Calculated properties

Li$_2$CdPb intermetallic (F$\bar{4}$3m) by DFT (r2SCAN) -> colour CIELAB (L*) 77, colour CIELAB (a*) 2, colour CIELAB (b*) -12, colour CIELAB (C*) 13
Sr2MgPt3Sb4 (P-4m2) by DFT (r2SCAN) -> quadrupole coupling size (Mg) 2.67 MHz, highest NQR line (Mg) 0.802 MHz
NpMgPd₆ (#123) by DFT (r2SCAN) -> electrons per atom (filled shells, Np 6d) 2.7, band centre from the Fermi level (filled shells, Np 6d) -3.15 eV, electrons per atom (filled shells, Np 5f) 3.9, band centre from the Fermi level (filled shells, Np 5f) -1.43 eV, electrons per atom (filled shells, Pd 4d) 9.3, band centre from the Fermi level (filled shells, Pd 4d) -2.66 eV
LaAgGa$_6$ intermetallic (P4/mmm) by DFT (r2SCAN) -> elastic constant (C11) 108 GPa, elastic constant (C12) 62.0 GPa, elastic constant (C13) 52.8 GPa, elastic constant (C33) 145 GPa, elastic constant (C44) 47.2 GPa, elastic constant (C66) 31.0 GPa
Sr$_2$ZnTeO$_6$ (C2/m) by DFT (r2SCAN) -> electrons per atom (filled shells, O 2p) 5.2, band centre from the valence band top (filled shells, O 2p) -2.01 eV
cerium iridium boride Ce$_2$Ir$_5$B$_4$ (Fmmm) by DFT (r2SCAN) -> formation energy -0.81 eV per atom
lithium lead cadmium bromide Li$_2$PbCdBr$_6$ (R3) by r2SCAN+rVV10 shifted to the HSE06 gap -> refractive index at long wavelengths 2.04, electronic permittivity 4.17, refractive index at 589 nm 2.12, birefringence at long wavelengths 0.031, birefringence at 589 nm 0.035, Abbe number 19
Y$_8$As$_4$S$_3$ (C2/m) by DFT (r2SCAN) -> nearest neighbours (Y–As) 2.81 Å, nearest neighbours (Y–S) 2.82 Å